Calculated properties

oxygen interstitial in a-In<sub>2</sub>O<sub>3</sub>, mean over sites, Fermi level at the conduction band minimum, against ½O<sub>2</sub> | HISS (remark: a learned potential made the glass; not checked against measurements, and a related check on crystals missed) | E<sub>f</sub> (q = 0): 0.74 eV | E<sub>f</sub> (q = -2): -1.00 eV